Simulation summary

r2SCAN meta-GGA predicts that tetragonal ScZn2Al2 (I4/mmm, No. 139) has an optical reflectivity R at 450 nm of 56 %, an optical reflectivity R at 550 nm of 58 %, an optical reflectivity R at 633 nm of 57 % and an optical reflectivity R at 650 nm of 57 %.
r2SCAN meta-GGA gives V6ReOs (P4/mmm) an optical reflectivity R at 450 nm of 53 %, an optical reflectivity R at 550 nm of 57 %, an optical reflectivity R at 633 nm of 57 % and an optical reflectivity R at 650 nm of 58 %.
r2SCAN meta-GGA gives monoclinic Ba3Cu2Ge4 (C2/m, No. 12) an optical reflectivity R at 450 nm of 36 %, an optical reflectivity R at 550 nm of 37 %, an optical reflectivity R at 633 nm of 41 % and an optical reflectivity R at 650 nm of 42 %.
r²SCAN+rVV10 gives Y6Sb2AsTe3 (C2/m) an optical reflectivity R at 450 nm of 32 %, an optical reflectivity R at 550 nm of 28 %, an optical reflectivity R at 633 nm of 24 % and an optical reflectivity R at 650 nm of 23 %.
r2SCAN meta-GGA predicts that tetragonal WRu2Pt (P4/mmm, No. 123) has an optical reflectivity R at 450 nm of 65 %, an optical reflectivity R at 550 nm of 67 %, an optical reflectivity R at 633 nm of 69 % and an optical reflectivity R at 650 nm of 69 %.
r2SCAN meta-GGA predicts that NdPt2Si2 (P4/nmm) has an optical reflectivity R at 450 nm of 35 %, an optical reflectivity R at 550 nm of 44 %, an optical reflectivity R at 633 nm of 46 % and an optical reflectivity R at 650 nm of 47 %.
r2SCAN meta-GGA gives tetragonal Zr2NiRhCu2In2 (P-4m2, No. 115) an optical reflectivity R at 450 nm of 48 %, an optical reflectivity R at 550 nm of 43 %, an optical reflectivity R at 633 nm of 46 % and an optical reflectivity R at 650 nm of 46 %.
r2SCAN meta-GGA gives orthorhombic Sc2CoSn6 (Cmmm, No. 65) an optical reflectivity R at 450 nm of 54 %, an optical reflectivity R at 550 nm of 57 %, an optical reflectivity R at 633 nm of 58 % and an optical reflectivity R at 650 nm of 58 %.
r2SCAN meta-GGA gives tetragonal TmNi10Si2 (P4/nmm, No. 129) an optical reflectivity R at 450 nm of 59 %, an optical reflectivity R at 550 nm of 61 %, an optical reflectivity R at 633 nm of 61 % and an optical reflectivity R at 650 nm of 61 %.
r2SCAN meta-GGA predicts that orthorhombic V12AlAs3 (Pmmm, No. 47) has an optical reflectivity R at 450 nm of 60 %, an optical reflectivity R at 550 nm of 60 %, an optical reflectivity R at 633 nm of 62 % and an optical reflectivity R at 650 nm of 61 %.
r2SCAN meta-GGA gives orthorhombic VRh2Ir (Ama2, No. 40) an optical reflectivity R at 450 nm of 72 %, an optical reflectivity R at 550 nm of 72 %, an optical reflectivity R at 633 nm of 69 % and an optical reflectivity R at 650 nm of 68 %.
r2SCAN meta-GGA gives orthorhombic Sc4PdAu3 (Pmmm, No. 47) an optical reflectivity R at 450 nm of 25 %, an optical reflectivity R at 550 nm of 32 %, an optical reflectivity R at 633 nm of 53 % and an optical reflectivity R at 650 nm of 56 %.
r2SCAN meta-GGA predicts that Sc4AgS2 (Cmcm) has an optical reflectivity R at 450 nm of 36 %, an optical reflectivity R at 550 nm of 41 %, an optical reflectivity R at 633 nm of 47 % and an optical reflectivity R at 650 nm of 48 %.
r2SCAN meta-GGA gives tetragonal La2Pd4InAl3 (P-4m2, No. 115) an optical reflectivity R at 450 nm of 45 %, an optical reflectivity R at 550 nm of 61 %, an optical reflectivity R at 633 nm of 67 % and an optical reflectivity R at 650 nm of 69 %.
r2SCAN meta-GGA gives SmAlGe (I41md) an optical reflectivity R at 450 nm of 45 %, an optical reflectivity R at 550 nm of 52 %, an optical reflectivity R at 633 nm of 53 % and an optical reflectivity R at 650 nm of 53 %.
r2SCAN meta-GGA predicts that cubic CaAu2Bi (Fm-3m, No. 225) has an optical reflectivity R at 450 nm of 63 %, an optical reflectivity R at 550 nm of 58 %, an optical reflectivity R at 633 nm of 67 % and an optical reflectivity R at 650 nm of 69 %.